Calculated properties

Formula & Symmetry & System & Method & Remark & Result \\
\hline
N2 on amorphous Al2O3 with 7.2 OH/nm² & - & coverage 0.90 per nm², intact & r²SCAN+rVV10 & one small patch, and a learned potential made the glass; the surface is metastable, as it has a lower form & net atoms-in-molecules (Bader) charge on the adsorbate -0.01 e; adsorbate-induced shift of the vacuum level -0.16 eV \\
dissociation of RuCl2(CO)4⁺ into RuCl2(CO)3 and CO⁺ in the gas phase & - & - & ωB97M-V//ωB97X-D3(BJ) & not checked against measurements & dissociation energy at 0 K 6.26 eV \\
Ti2AlN & P63/mmc & Cu on Ti's site & DFT-r2SCAN & - & net Bader charge of copper -0.70 e; local magnetic moment on Cu 0.0 Bohr magnetons; Ω_rel 0.0 Å³; shortest Cu-N interatomic distance 2.42 Å; shortest Cu-Al interatomic distance 2.51 Å; shortest Cu-Ti interatomic distance 2.98 Å \\
the reaction Al(Me-amd)(CH3)* → Al(CH3)* + Me-amd* on Al/Rh-terminated RhAl(110) & - & Me-amd: N,N'-dimethylacetamidinate & harmonic transition-state theory on RPBE//rev-vdW-DF2 & - & decadic logarithm of the forward rate coefficient in s⁻¹ at 200 °C 5.7; decadic logarithm of the forward rate coefficient in s⁻¹ at 300 °C 6.7; decadic logarithm of the forward rate coefficient in s⁻¹ at 400 °C 7.4; log10 of the reverse rate coefficient in s⁻¹ per surface site at 300 °C, for unit coverages of the reacting species 8.0 \\
aqueous half-reaction [Ru(OH)4(H2O)2] + e⁻ ⇌ [Ru(OH)4(H2O)2]⁻ & - & - & PBE0-D3(BJ)/SMD//B3LYP-D4 with no outer waters and a literature proton hydration energy & the same calculation in ωB97M-V/SMD missed its lab check; the method's mean absolute error on like measurements is 0.38 V & standard half-cell reduction potential versus SHE -0.31 V \\
dissociation of AlH3(AsH3)⁺ into AlH3 and AsH3⁺ in the gas phase & - & - & ωB97M-V//ωB97X-D3(BJ) & not checked against measurements & dissociation energy at 0 K 0.99 eV \\
gaseous RuCl2⁺ & - & quartet, cation of: ruthenium dichloride & ωB97X-D3(BJ) & - & ruthenium–chlorine distance (centre to ligand) 2.107 Å; ∠Cl–Ru–Cl 109 degrees \\
adsorbate-free Ru(0001) & - & N atom (bonded to 2 H and C, and to Ru of the surface) of intact adsorbed tBuNH2, coverage 0.99 per nm² & RPBE ΔSCF on r²SCAN+rVV10 geometries & not checked against measurements & core-level N 1s binding-energy shift (relative to N bonded to 2 H and C in gaseous tBuNH2, after adding the adsorbate-free surface's work function) -0.08 eV \\